Task: estimate the r2SCAN result for the (210) facet of orthorhombic TiIrP (No. 62) (outermost layer P, subsurface Ti).
Answer: tensile surface stress averaged over directions 2.9 N/m

Task: estimate the r2SCAN result for the (100) facet of orthorhombic Y₅Si₄ (No. 62) (outermost layer Si, subsurface 2 Y).
Answer: tensile surface stress averaged over directions 0.8 N/m

Task: estimate the r2SCAN result for the (110) surface of Ti3Cu4 (I4/mmm) (ending in Ti3Cu4 over Ti3Cu4).
Answer: tensile surface stress averaged over directions 2.1 N/m

Q: What does r2SCAN give for the (001) surface of YRh2Ge2 (I4/mmm) (ending in half a plane of Y over Ge)?
A: The tensile surface stress averaged over directions is 0.7 N/m.

Task: estimate the r2SCAN result for the (0001) facet of hexagonal GdNiP (No. 194) (outermost layer a half-occupied layer of Gd, subsurface NiP, pattern: 1 of 2 that end so).
Answer: tensile surface stress averaged over directions 0.2 N/m

Q: What does r2SCAN give for the (101̄4) facet of rhombohedral BaCu₄As₂ (No. 166) (outermost layer Cu, subsurface Cu and As)?
A: The tensile surface stress averaged over directions is 0.4 N/m.

Task: estimate the r2SCAN result for the (111) facet of cubic Co₂CrGa (No. 225) (outermost layer a half-occupied layer of Ga, subsurface Co).
Answer: tensile surface stress averaged over directions 1.2 N/m

Task: estimate the r²SCAN+rVV10 result for the (100) facet of tetragonal Ba₄In₂Te₂S₅ (No. 127) (outermost layer Te, subsurface BaS₂).
Answer: tensile surface stress averaged over directions 0.5 N/m

Task: estimate the r2SCAN result for the (0001) facet of hexagonal ScHfAu₂Ga₂ (No. 187) (outermost layer a half-occupied layer of Sc, subsurface Au).
Answer: tensile surface stress averaged over directions -0.6 N/m

Task: estimate the r2SCAN result for the (10-14) surface of Ba2CaPt7B2 (R-3m) (ending in Ba over B).
Answer: tensile surface stress averaged over directions 2.5 N/m

Q: What does r2SCAN give for the (101̄1) facet of hexagonal SmIr₃B₂ (No. 191) (outermost layer a half-occupied layer of Ir, subsurface B)?
A: The tensile surface stress averaged over directions is 0.1 N/m.

Task: estimate the r²SCAN+rVV10 result for the (101̄) facet of monoclinic Sc₂Te₃ (scandium sesquitelluride) (No. 12) (outermost layer Sc₂Te₃, subsurface Sc₂Te₃).
Answer: tensile surface stress averaged over directions 0.8 N/m